DFT results

Compound	Space group	System	Functional	Result
ScZr₃N₄	Cmmm	spin-orbit: if heavy	r2SCAN	r2SCAN electron-phonon resistivity at room temperature in the lowest-resistivity direction, including any SOC correction 14.76 micro-ohm cm; ratio of worst-direction to best-direction resistivity in r2SCAN, after any SOC correction 1.22; Ziman resistivity ρe-ph at T = 77 K (r²SCAN plus SOC correction, if any) 1.34 micro-ohm cm; d ln ρe-ph/dT at room temperature (r2SCAN, SOC-corrected where applicable) 0.440 % per K; electron transport relaxation time τtr at room temperature (Drude model, r2SCAN, incl. any SOC correction) 6.0 fs; ħω_p (r2SCAN, incl. any SOC correction) 7.02 eV
Ga₂SnTe	I4̄2d	(1 1 0) surface	r2SCAN+rVV10	E_surf 0.61 J/m²